First-principles data

compound & symmetry & method & CIELAB lightness L* & colour parameter a* & yellowness (b*) & CIELAB chroma C* \\
\hline
Ti2CrIr & P4/mmm & r²SCAN & 80 & 3 & 0.00 & 3 \\